Crystal; Symmetry; Functional; Mean atomic volume [Å³ per atom]
TaNiAl₂; I4̄m2, tetragonal; DFT-PBE; 14.8
InGa₂Al₂As₅; Cm, monoclinic; DFT-PBE; 24.8
ordered Mg₀.₅Zn₀.₅O; Cm, monoclinic; PET-MAD-S 1.6 (machine-learned potential); 11.8
Ir3Te5Se; Cm; DFT-PBEsol; 22.6